Task: estimate the rev-vdW-DF2//r²SCAN+rVV10 result for a neutral Si atom on P's site in GaP(001)-2×2:H (one H per dimer, 1.18 nm² cell) (remark: r2SCAN+rVV10 missed its lab check).
Answer: segregation energy from the ninth atomic layer to the top atomic layer (a covered site) (negative if favourable) -0.91 eV, segregation energy from the ninth atomic layer to the top atomic layer (a threefold site next to one anion) (negative if favourable) -0.39 eV, energy change on moving the solute from the ninth to the third atomic layer (negative if favourable) -0.50 eV, segregation energy from the ninth to the fifth atomic layer (negative if favorable) -0.03 eV and energy change on moving the solute from the ninth to the seventh atomic layer (negative if favourable) -0.07 eV